Rh at the Σ7 [-111] symmetric tilt boundary with a (321) boundary plane in bcc Mo, substituting for Mo 0.8 Å from the boundary plane, one solute atom per 0.93 nm² by r²SCAN (remark: this method missed its lab check) -> segregation energy ΔE_seg from a bulk Mo substitutional site (negative if bound) -0.76 eV